Computed values

1. Cu1 Pd1 Zn2 (P4/mmm), substitutional silver on the palladium site, 1 in 8: DFT-PBEsol energy of substitution 1.2 eV
2. Cu2 Ge1 Hg1 S3 Se1 (Cm), substitutional iodine on the selenium site, 1 in 4: GAM (remark: doubtful: it includes the strain energy of another functional's geometry) energy of substitution 0.9 eV
3. Mg1 Ni4 Zn1 (F-43m), substitutional gallium on the zinc site, 1 in 4: DFT-r2SCAN energy of substitution -0.2 eV
4. Mo2 Pd1 V3 (P4/mmm), substitutional iron on the vanadium site (next to 4 Mo, 4 Pd and 6 V), 1 in 12: DFT-PBEsol energy of substitution 0.3 eV
5. S1 Se3 Ta1 W1 (P3m1), substitutional bismuth on the tungsten site (next to 6 Se), 1 in 6: PET-MAD-S 1.6 (machine-learned potential) (remark: doubtful: it includes the strain energy of another functional's geometry) energy of substitution 3.9 eV
6. Ga1 In3 Pd4 Sr2 (P-4m2), substitutional potassium on the strontium site, 1 in 8: DFT-PBEsol energy of substitution 1.5 eV
7. OII-HfO2, substitutional sodium on the hafnium site, 1 in 8: DFT-PBEsol energy of substitution 10.8 eV
8. S3 Se2 Te1 Zr3 (P3m1), substitutional tantalum on the zirconium site (next to 6 S), 1 in 12: DFT (LDA) (remark: doubtful: it includes the strain energy of another functional's geometry) energy of substitution 2.1 eV